First-principles data

Rb2Al2Se3S [P1] by hybrid DFT (HSE06) -> volume 32.0 Å³/atom